We ran DFT-r2SCAN on GaO₆PSr₂ [Fm3̄m, cubic] and found that its formation energy is -2.57 eV/atom.
When AlGaInP₄Sb [Pm, monoclinic] is calculated with WC, the formation energy is -0.13 eV/atom.
We ran DFT-HSE06 on Al₃InP₃Sb [Pmm2, orthorhombic] (remark: doubtful: it includes the strain energy of another functional's geometry) and found that its formation energy is -0.48 eV/atom.
We ran WC on Al₃GaN₂P₂ [P3m1, trigonal] and found that its formation energy is -0.52 eV/atom.
When AlNb₆Pt [Pm3̄, cubic] is calculated with r2SCAN+SOC, the formation energy is -0.37 eV/atom.
When C₃In₄ [R3̄m, rhombohedral] is calculated with DFT-PBEsol, the formation energy is 0.98 eV/atom.
We ran mBEEF on Er₃InO [Pm3̄m, cubic] and found that its formation energy is -1.66 eV/atom.
When MnRuTi₂ [Fm3̄m, cubic] is calculated with DFT (LDA), the formation energy is -0.51 eV/atom.
When Ge₃Sn [R3̄m, rhombohedral] is calculated with DFT (LDA), the formation energy is 0.05 eV/atom.
When AgNa₂RbS₂ [Pnnm, orthorhombic] is calculated with r2SCAN+D3(BJ) (remark: doubtful: it includes the strain energy of another functional's geometry), the formation energy is -1.03 eV/atom.
When WMoRu3Ag3 [Amm2] is calculated with DFT-r2SCAN, the formation energy is 0.44 eV/atom.
When Cl₆In₂Zr [P3̄m1, trigonal] is calculated with DFT (LDA), the formation energy is -1.57 eV/atom.